DFT results

[r2SCAN] SmCr2Si2 (I4/mmm): absorptive part ε2 of the interband dielectric function averaged from 800 to 2500 nm = 19
[r²SCAN+rVV10] TaPdTe5 (Cmcm): bare Drude plasma energy = 3.40 eV, lowest principal unscreened plasma frequency = 0.89 eV, lowest plasmon excitation energy = 17.92 eV, fraction of incident sunlight absorbed by an opaque specimen = 50 %, luminous transmittance of a 10 nm thick film = 37 %, spectral width of the hyperbolic regime = 0.33 eV